{"compound": "molybdenum nickel silicide (MoNiSi)", "space_group": "Pnma, no. 62", "method": "r2SCAN", "lattice constant a [Å]": 6.008, "lattice constant b [Å]": 3.583, "lattice constant c [Å]": 6.996, "density [g/cm³]": 8.058, "mean distance to the nearest neighbour [Å]": 2.362, "shortest distance between two atoms [Å]": 2.264}
{"compound": "La6Ge3I5", "space_group": "P-1, no. 2", "method": "r2SCAN", "lattice constant a [Å]": 4.464, "lattice constant b [Å]": 10.03, "lattice constant c [Å]": 12.16}
{"compound": "lanthanum rhodium phosphide (LaRhP)", "space_group": "I41md, no. 109", "system": "Sb_P center, 1 out of 10", "method": "r2SCAN", "lattice constant a [Å]": 4.175, "lattice constant c [Å]": 14.48, "mean distance from the doped site to its 3 nearest neighbours [Å]": 2.631, "change in volume per atom [%]": 2.304}
{"compound": "VNCl4", "space_group": "P-1, no. 2", "method": "r²SCAN+D3(BJ)", "lattice constant a [Å]": 5.890, "lattice constant b [Å]": 7.069, "lattice constant c [Å]": 7.616}
{"compound": "In2AsSb", "space_group": "Pm, no. 6", "system": "Sn_Sb center (site 3 of 3), 1 out of 6", "method": "r2SCAN", "lattice constant a [Å]": 6.409, "lattice constant b [Å]": 4.402, "lattice constant c [Å]": 13.48, "mean distance from the doped site to its 4 nearest neighbours [Å]": 2.788, "change in volume per atom [%]": -0.228}
{"compound": "orthorhombic copper germanate", "space_group": "Pmma, no. 51", "system": "Ni_Cu center, 1 out of 6", "method": "r²SCAN+rVV10", "remark": "not the ground state", "lattice constant a [Å]": 8.147, "lattice constant b [Å]": 2.949, "lattice constant c [Å]": 4.788, "mean distance from the doped site to its 4 nearest neighbours [Å]": 1.972, "change in volume per atom [%]": -1.370}
{"compound": "lead cadmium sulfide (Pb4CdS5)", "space_group": "I4, no. 79", "system": "Ag_Cd center, 1 out of 4", "method": "r2SCAN", "lattice constant a [Å]": 9.244, "lattice constant c [Å]": 5.925, "mean distance from the doped site to its 5 nearest neighbours [Å]": 2.852, "change in volume per atom [%]": -1.161}
{"compound": "Li2BrI", "space_group": "Cm", "system": "Cl substituting for Br (site 1 of 2), 1 in 12", "method": "HSE06", "lattice constant a [Å]": 14.32, "lattice constant b [Å]": 4.338, "lattice constant c [Å]": 7.483, "mean distance from the doped site to its 4 nearest neighbours [Å]": 2.423, "change in volume per atom [%]": -0.783}
{"compound": "ZnCdSi2P4", "space_group": "I-4, no. 82", "system": "Ga_Zn center, 1 out of 5", "method": "r2SCAN", "lattice constant a [Å]": 5.524, "lattice constant c [Å]": 10.53, "mean distance from the doped site to its 4 nearest neighbours [Å]": 2.403, "change in volume per atom [%]": 0.059}
{"compound": "Ti8N4O", "space_group": "P-4m2, no. 115", "system": "P_N center (site 2 of 3), 1 out of 8", "method": "r2SCAN", "lattice constant a [Å]": 4.271, "lattice constant c [Å]": 8.631, "mean distance from the doped site to its 6 nearest neighbours [Å]": 2.297, "change in volume per atom [%]": 5.243}
{"compound": "Hf2Zr3Sb3", "space_group": "P63/mcm", "system": "Nb substituting for Hf, 1 in 8", "method": "r2SCAN", "lattice constant a [Å]": 8.437, "lattice constant c [Å]": 5.727, "mean distance from the doped site to its 8 nearest neighbours [Å]": 2.929, "change in volume per atom [%]": -0.591}
{"compound": "Sn4Ge5Si7", "space_group": "P3m1, no. 156", "method": "r2SCAN", "lattice constant a [Å]": 4.086, "lattice constant c [Å]": 26.98}
{"compound": "TiMo3S7Se", "space_group": "Pm", "method": "r²SCAN+D3(BJ)", "lattice constant a [Å]": 5.606, "lattice constant b [Å]": 3.214, "lattice constant c [Å]": 12.25}
{"compound": "TbCuSi", "space_group": "P63/mmc", "method": "PBEsol", "lattice constant a [Å]": 4.096, "lattice constant c [Å]": 7.434}
{"compound": "titanium tin sulfide (TiSn2S6)", "space_group": "R-3, no. 148", "method": "HSE06+D3", "lattice constant a [Å]": 6.215, "lattice constant c [Å]": 18.04, "density [g/cm³]": 3.943, "mean distance to the nearest neighbour [Å]": 2.475, "mean spacing of the layers [Å]": 6.014}
{"compound": "cesium platinum telluride (Cs2Pt3Te4)", "space_group": "Fmmm, no. 69", "method": "r2SCAN", "lattice constant a [Å]": 7.035, "lattice constant b [Å]": 12.19, "lattice constant c [Å]": 14.57}